Task: estimate the LC-ωPBE-D3(BJ)/SMD//B3LYP-D4 result for the oxidative reaction between the HO2⁻ ion and the Si–H bond of Si(SiH3)3–H (a molecular model of silicon) in aqueous medium (non-concerted oxidation, 1 mol dm⁻³ etchant, no further explicit water molecules) (remark: this method missed its lab check; with so few waters the separated reactants lie too high, so the etchant seems too reactive).
Answer: Gibbs energy of the reactant complex relative to the separated reactants (25 °C) 26.6 kJ/mol, Gibbs energy of the intermediate relative to the separated reactants (adduct, 25 °C) 5.1 kJ/mol, Gibbs energy of the second transition state relative to the separated reactants (H-O forms, Si-H breaks and O-O breaks, 25 °C) 94.0 kJ/mol and Gibbs energy of the product complex relative to the separated reactants (25 °C) -416.7 kJ/mol

Task: estimate the DLPNO-CCSD(T)/CBS//B3LYP-D4 plus ωB97M-V/SMD solvation result for Si–Si bond breaking by HF attack on SiH(SiH3)2-SiH3 in water (cluster model for Si) (associative pathway, 4 additional explicit waters, etchant concentration 1 mol/L) (remark: this method missed its lab check).
Answer: Gibbs energy of the reactant complex relative to the separated reactants (25 °C) 33.9 kJ/mol, Gibbs energy of the first transition state relative to the separated reactants (Si-F forms and 2 H transfers, 25 °C) 101.8 kJ/mol, Gibbs energy of the intermediate relative to the separated reactants (adduct, 25 °C) 98.3 kJ/mol, Gibbs energy of the second transition state relative to the separated reactants (Si-Si breaks and H transfer, 25 °C) 135.9 kJ/mol and Gibbs energy of the product complex relative to the separated reactants (25 °C) -29.1 kJ/mol

Q: What does ωB97M-V/C-PCM//B3LYP-D4 give for the cleavage of the B–O bond in the borosilicate glass model cluster B(OH)2–OSi(OH)3 by aqueous F⁻ (with 1 more explicit water and 1 M etchant, adduct-forming associative path) (remark: this method missed its lab check; with so few waters the separated reactants lie too high, so the etchant seems too reactive)?
A: The Gibbs energy of the reactant complex relative to the separated reactants (25 °C) is -34.7 kJ/mol, the Gibbs energy of the first transition state relative to the separated reactants (B-F forms, 25 °C) is 2.2 kJ/mol, the Gibbs energy of the intermediate relative to the separated reactants (adduct, 25 °C) is -38.2 kJ/mol, the Gibbs energy of the second transition state relative to the separated reactants (B-O breaks, 25 °C) is 45.0 kJ/mol and the Gibbs energy of the product complex relative to the separated reactants (25 °C) is -34.3 kJ/mol.

Task: estimate the r²SCAN-D4/SMD//B3LYP-D4 result for the aqueous cleavage of the Ti-O bond of Ti(OH)3-OTi(OH)3 (a cluster model of TiO2) by HF (3 further explicit waters, etchant at 1 mol/L, a path on which the metal first binds the new group) (remark: this method missed its lab check; includes the metal's uptake of water; the metal may hold too few waters; forms with a further bridge, which can be much lower, were left out).
Answer: Gibbs energy of the reactant complex relative to the separated reactants (25 °C) -12.4 kJ/mol, Gibbs energy of the first transition state relative to the separated reactants (Ti-F forms and H transfer, 25 °C) 0.2 kJ/mol, Gibbs energy of the intermediate relative to the separated reactants (with the bond whole and a new group other than water on the metal, 25 °C) -44.5 kJ/mol, Gibbs energy of the second transition state relative to the separated reactants (Ti-O breaks, 25 °C) 10.1 kJ/mol and Gibbs energy of the product complex relative to the separated reactants (25 °C) -1.7 kJ/mol

Q: What does ωB97M-V/SMD//B3LYP-D4 give for H3PO4-mediated Si–N bond cleavage in the Si(OH)3-NHSiH3 cluster model of SiN_x in water (no further explicit solvent waters, etchant at 1 M, associative pathway) (remark: this method missed its lab check)?
A: The Gibbs energy of the reactant complex relative to the separated reactants (25 °C) is 19.1 kJ/mol, the Gibbs energy of the first transition state relative to the separated reactants (Si-O forms, 25 °C) is 31.1 kJ/mol, the Gibbs energy of the intermediate relative to the separated reactants (adduct, 25 °C) is -6.2 kJ/mol, the Gibbs energy of the second transition state relative to the separated reactants (Si-N breaks, 25 °C) is 5.1 kJ/mol and the Gibbs energy of the product complex relative to the separated reactants (25 °C) is -44.3 kJ/mol.

Task: estimate the ωB97M-V/SMD//B3LYP-D4 result for Hf-O bond breaking by acid hydrolysis (H3O⁺, aqueous) in the Hf(OH)3-OHf(OH)3 cluster model of HfO2 (4 extra explicit H2O, [etchant] = 1 M, hydrolysis pathway) (remark: this method missed its lab check; includes the metal's uptake of water; the metal may hold too few waters; forms with a further bridge, which can be much lower, were left out).
Answer: Gibbs energy of the reactant complex relative to the separated reactants (25 °C) -153.8 kJ/mol, Gibbs energy of the transition state relative to the separated reactants (Hf-O breaks, 25 °C) -93.3 kJ/mol and Gibbs energy of the product complex relative to the separated reactants (25 °C) -133.6 kJ/mol

Task: estimate the r²SCAN-D4/SMD//B3LYP-D4 result for the aqueous cleavage of the In-O bond of In(OH)2(H2O)-OSn(OH)3 (a cluster model of an oxide of In, Ga, Zn or Sn, such as IGZO or ITO) by water (hydrolysis in pure water, 3 additional explicit water molecules) (remark: this method missed its lab check; includes the metal's uptake of water; the metal may hold too few waters; forms with a further bridge, which can be much lower, were left out).
Answer: Gibbs energy of the reactant complex relative to the separated reactants (25 °C) -107.7 kJ/mol, Gibbs energy of the transition state relative to the separated reactants (In-O breaks, 25 °C) -61.2 kJ/mol and Gibbs energy of the product complex relative to the separated reactants (25 °C) -82.8 kJ/mol

Q: What does PBE0-D3(BJ)/SMD//B3LYP-D4 give for SiF3–NHBH2 + H2O (aqueous Si–N cleavage assisted by H3PO4, SiBN cluster model) (associative pathway, 3 additional explicit waters, etchant concentration 1 mol/L) (remark: this method missed its lab check)?
A: The Gibbs energy of the reactant complex relative to the separated reactants (25 °C) is 24.8 kJ/mol, the Gibbs energy of the first intermediate relative to the separated reactants (adduct, 25 °C) is 18.2 kJ/mol, the Gibbs energy of the second transition state relative to the separated reactants (H transfer, 25 °C) is 18.5 kJ/mol, the Gibbs energy of the second intermediate relative to the separated reactants (adduct, 25 °C) is 13.0 kJ/mol, the Gibbs energy of the third transition state relative to the separated reactants (H transfer, 25 °C) is 59.0 kJ/mol and the Gibbs energy of the third intermediate relative to the separated reactants (adduct, 25 °C) is 27.0 kJ/mol.

Q: What does r²SCAN-D4/SMD//B3LYP-D4 give for the aqueous oxidation of the Si-Si bond of SiH(NH2)2-SiH3 (a cluster model of silicon-rich nitride) by HO2⁻ (with 3 extra water molecules treated explicitly, 1 mol L⁻¹ etchant, oxidation via a multistep mechanism) (remark: this method missed its lab check)?
A: The Gibbs energy of the reactant complex relative to the separated reactants (25 °C) is 10.1 kJ/mol, the Gibbs energy of the first transition state relative to the separated reactants (Si-O forms, 25 °C) is 23.4 kJ/mol, the Gibbs energy of the intermediate relative to the separated reactants (adduct, 25 °C) is -2.2 kJ/mol, the Gibbs energy of the second transition state relative to the separated reactants (Si-O forms, Si-Si breaks and O-O breaks, 25 °C) is -8.1 kJ/mol and the Gibbs energy of the product complex relative to the separated reactants (25 °C) is -556.1 kJ/mol.

Task: estimate the LC-ωPBE-D3(BJ)/SMD//B3LYP-D4 result for the HF2⁻-induced splitting of the Si–N bond of the water-solvated silicon nitride cluster Si(NH2)2(OH)-NHSiH3 (with 1 more explicit water and 1 M etchant, adduct-forming associative path) (remark: this method missed its lab check; with so few waters the separated reactants lie too high, so the etchant seems too reactive).
Answer: Gibbs energy of the reactant complex relative to the separated reactants (25 °C) 17.5 kJ/mol, Gibbs energy of the first transition state relative to the separated reactants (Si-F forms, 25 °C) 56.4 kJ/mol, Gibbs energy of the first intermediate relative to the separated reactants (adduct, 25 °C) -9.6 kJ/mol, Gibbs energy of the second transition state relative to the separated reactants (H transfer, 25 °C) 56.5 kJ/mol, Gibbs energy of the second intermediate relative to the separated reactants (adduct, 25 °C) 55.8 kJ/mol and Gibbs energy of the third transition state relative to the separated reactants (H transfer, 25 °C) 54.3 kJ/mol

Task: estimate the LC-ωPBE-D3(BJ)/SMD//B3LYP-D4 result for the oxidative attack of aqueous ClO⁻ on the Si–Ge bond of the SiH(OH)2–GeH3 cluster model of SiGe (with 3 extra water molecules treated explicitly, 1 mol L⁻¹ etchant, oxidation via a multistep mechanism) (remark: this method missed its lab check).
Answer: Gibbs energy of the reactant complex relative to the separated reactants (25 °C) 17.7 kJ/mol, Gibbs energy of the first transition state relative to the separated reactants (Si-O forms, 25 °C) 38.1 kJ/mol, Gibbs energy of the intermediate relative to the separated reactants (adduct, 25 °C) 33.6 kJ/mol, Gibbs energy of the second transition state relative to the separated reactants (Ge-O forms, Si-Ge breaks and O-Cl breaks, 25 °C) 55.4 kJ/mol and Gibbs energy of the product complex relative to the separated reactants (25 °C) -433.3 kJ/mol

Task: estimate the PBE0-D3(BJ)/SMD//B3LYP-D4 result for NH4⁺-assisted Si–Ge cleavage by aqueous HF2⁻ in the SiH(OH)2-GeH3 model of SiGe (3 additional explicit water molecules, 1 M preassociated etchant, associative pathway) (remark: this method missed its lab check).
Answer: Gibbs energy of the reactant complex relative to the separated reactants (25 °C) 12.9 kJ/mol, Gibbs energy of the first transition state relative to the separated reactants (Si-F forms, 25 °C) 51.8 kJ/mol, Gibbs energy of the first intermediate relative to the separated reactants (adduct, 25 °C) 32.5 kJ/mol, Gibbs energy of the second transition state relative to the separated reactants (Si-Ge breaks, 25 °C) 47.4 kJ/mol, Gibbs energy of the second intermediate relative to the separated reactants (with the bond broken and a new group on the center, 25 °C) 19.1 kJ/mol and Gibbs energy of the product complex relative to the separated reactants (25 °C) -85.6 kJ/mol

Q: What does ωB97M-V/SMD//B3LYP-D4 give for the In(OH)2(H2O)-AsH2 + H2O2 reaction in water (In–As bond oxidation, cluster model of InAs) (with 2 extra water molecules treated explicitly, 1 mol L⁻¹ etchant, oxidation via a multistep mechanism) (remark: this method missed its lab check; includes the metal's uptake of water; the metal may hold too few waters)?
A: The Gibbs energy of the reactant complex relative to the separated reactants (25 °C) is -9.6 kJ/mol, the Gibbs energy of the first transition state relative to the separated reactants (In-O forms and H transfer, 25 °C) is 30.7 kJ/mol, the Gibbs energy of the intermediate relative to the separated reactants (with the bond whole and a new group other than water on the metal, 25 °C) is -6.2 kJ/mol and the Gibbs energy of the product complex relative to the separated reactants (25 °C) is -273.5 kJ/mol.

Q: What does ωB97M-V/SMD//B3LYP-D4 give for Al–N bond cleavage in Al(OH)2(H2O)-NHAl(OH)2(H2O) (a cluster model of AlN) by HBr in aqueous solution (microsolvated by 3 additional H2O, c(preassociated etchant) = 1 mol/L, entering ligand first adds to the metal center) (remark: this method missed its lab check; includes the metal's uptake of water; the metal may hold too few waters; forms with a further bridge, which can be much lower, were left out)?
A: The Gibbs energy of the reactant complex relative to the separated reactants (25 °C) is -48.5 kJ/mol, the Gibbs energy of the first transition state relative to the separated reactants (Al-Br forms, 25 °C) is -13.5 kJ/mol, the Gibbs energy of the intermediate relative to the separated reactants (with the bond whole and a new group other than water on the metal, 25 °C) is -22.2 kJ/mol, the Gibbs energy of the second transition state relative to the separated reactants (Al-N breaks, 25 °C) is 29.5 kJ/mol and the Gibbs energy of the product complex relative to the separated reactants (25 °C) is -58.4 kJ/mol.

Q: What does r²SCAN-D4/SMD//B3LYP-D4 give for reaction of aqueous HF2⁻ with the B(NH2)2–NHB(NH2)2 cluster (BN model) breaking the B–N bond (associative pathway, 3 additional explicit waters, etchant concentration 1 mol/L) (remark: this method missed its lab check)?
A: The Gibbs energy of the reactant complex relative to the separated reactants (25 °C) is 22.2 kJ/mol, the Gibbs energy of the first transition state relative to the separated reactants (B-F forms, 25 °C) is 52.7 kJ/mol, the Gibbs energy of the first intermediate relative to the separated reactants (adduct, 25 °C) is -3.0 kJ/mol, the Gibbs energy of the second intermediate relative to the separated reactants (adduct, 25 °C) is 42.4 kJ/mol, the Gibbs energy of the third intermediate relative to the separated reactants (adduct, 25 °C) is 23.5 kJ/mol and the Gibbs energy of the fourth transition state relative to the separated reactants (B-N breaks, 25 °C) is 39.5 kJ/mol.

Task: estimate the ωB97M-V/C-PCM//B3LYP-D4 result for the aqueous cleavage of the Si-P bond of SiF3-PH2 (a cluster model of phosphorus-doped silicon) by HF (associative pathway, 3 additional explicit waters, etchant concentration 1 mol/L) (remark: this method missed its lab check).
Answer: Gibbs energy of the reactant complex relative to the separated reactants (25 °C) 36.9 kJ/mol, Gibbs energy of the first transition state relative to the separated reactants (Si-F forms and 2 H transfers, 25 °C) 42.6 kJ/mol, Gibbs energy of the first intermediate relative to the separated reactants (adduct, 25 °C) 20.2 kJ/mol, Gibbs energy of the second transition state relative to the separated reactants (2 H transfers, 25 °C) 42.6 kJ/mol, Gibbs energy of the second intermediate relative to the separated reactants (adduct, 25 °C) -14.6 kJ/mol and Gibbs energy of the third transition state relative to the separated reactants (Si-O forms, 25 °C) -9.0 kJ/mol